DFT results

According to DFT-PBEsol, SrZn2F6 (P-31m, no. 162) has an electron effective mass m* of 0.53 m0.
According to TPSS, K2SBr3Cl3 (Fmm2, no. 42) has an electron effective mass m* of 0.50 m0.
At the DFT-HSE06 level, InAl4Sb5 (Imm2) (remark: doubtful) shows an electron effective mass m* of 0.17 m0.
At the rVV10 level, ScSb3Se4Te2 (Pm, no. 6) (remark: doubtful) shows an electron effective mass m* of 0.25 m0.
At the PBEsol+D3(BJ) level, Ba2Ag2S2Se (C2/m, no. 12) shows an electron effective mass m* of 0.24 m0.
At the r2SCAN+D3(BJ) level, a sheet of CuSe2Cl (P21/c) (1 layer) shows an electron effective mass m* of 1.00 m0.
According to DFT-r2SCAN, RbLi2F3 (Immm) has an electron effective mass m* of 0.57 m0.
At the rVV10 level, Li2TeCl6 (P-31m) shows an electron effective mass m* of 0.98 m0.
At the PBEsol+D3 level, a sheet of BiSbSe3 shows an electron effective mass m* of 0.11 m0.
At the DFT-HSE06 level, CaTl2PbBr6 (R3, no. 146) (remark: doubtful) shows an electron effective mass m* of 0.73 m0.
At the HISS level, a sheet of Sn3S5Se (P31m) (1 layer) shows an electron effective mass m* of 0.34 m0.
According to DFT-PBEsol, BaMgLaBiO5 (Imm2, no. 44) has an electron effective mass m* of 1.06 m0.
At the DFT-r2SCAN level, Ba4ZnHgO6 (Cc, no. 9) shows an electron effective mass m* of 0.51 m0.
According to TPSS, Bi3Sb5O14 (P1, no. 1) has an electron effective mass m* of 1.17 m0.
According to AM05, Mg3Se2S (Pm, no. 6) has an electron effective mass m* of 0.22 m0.
According to r2SCAN+D3(BJ), AgHS (Aem2) has an electron effective mass m* of 0.56 m0.
According to mBEEF, NaBaAgSnSe4 (I-4) has an electron effective mass m* of 0.29 m0.
According to DFT-r2SCAN, Al3GaS6 (Cm) has an electron effective mass m* of 0.50 m0.
According to rVV10, InSbSSe2 (P3m1, no. 156) has an electron effective mass m* of 0.16 m0.
At the r2SCAN+D3(BJ)-ATM level, ZrPt4S5Se5 (Cm, no. 8) shows an electron effective mass m* of 0.49 m0.
At the HSE06+D3(BJ) level, a sheet of ThSe2Cl2 (C2/m, no. 12) (1 layer) shows an electron effective mass m* of 1.38 m0.
According to rev-vdW-DF2, Bi6Se2S4Te3 (Cm, no. 8) has an electron effective mass m* of 0.14 m0.
At the r2SCAN+D3(BJ) level, a sheet of PbCdI4 (C2/m) (2 layers) (remark: doubtful) shows an electron effective mass m* of 0.40 m0.
According to DFT-r2SCAN, Ba2PbCaSe3S (P1) has an electron effective mass m* of 0.48 m0.
At the HSEsol+SOC level, a sheet of InTaOBr4 (C2, no. 5) (4 layers) shows an electron effective mass m* of 0.46 m0.
At the DFT-PBEsol level, Cd2HgZn3Te6 (P31m, no. 157) shows an electron effective mass m* of 0.05 m0.
At the mBEEF level, FrK2As (Fm-3m, no. 225) shows an electron effective mass m* of 0.16 m0.
According to rVV10, a sheet of SbTeCl (P3m1, no. 156) (1 layer) has an electron effective mass m* of 0.15 m0.
According to vdW-DF, RbKLiAs (P21/m, no. 11) has an electron effective mass m* of 0.17 m0.
At the HISS+SOC level, LiLuS2 (I41/amd) shows an electron effective mass m* of 0.35 m0.
At the TPSS level, Os2SiGe (P21) (remark: doubtful) shows an electron effective mass m* of 1.37 m0.
At the DFT-PBEsol level, CdZn5O6 (Cm, no. 8) shows an electron effective mass m* of 0.09 m0.